First-principles data

ThHf4N6 [Cmcm], (130) surface / the study of adsorption in HSE06 (starting from r2SCAN's structures) / CO adsorption energy (HSE06): -1.414 eV
(010) wolframite-type magnesium molybdate surface, slab: large / the study of adsorption in HSE06 (starting from r2SCAN's structures) / CO adsorption energy (HSE06): -0.22 eV / H2O adsorption energy (HSE06): -0.73 eV / HSE06-calculated ΔΔE_ads(CO − H2O): 0.51 eV
(110) CaHf2Ir3 surface [P4/mmm, no. 123] / the study of adsorption in HSE06 (starting from r2SCAN's structures) / CO adsorption energy (HSE06): -2.607 eV
B2 ScRh [Pm-3m], (110) surface, slab: large / the study of adsorption in HSE06 (starting from r2SCAN's structures) / CO adsorption energy (HSE06): -2.06 eV